Simulation summary

SevenNet-l3i5 (machine-learned potential) run on Sc₄La [No. 139], [001] axis strained uniaxially by +1.2% finished: energy relative to the unstrained cell = 0.549 meV/atom, uniaxial stress, positive in tension = 0.562 GPa
LDA run on BiGaSSe₃ [No. 1] finished: hole mass (harmonic mean over directions) = 0.484 m_e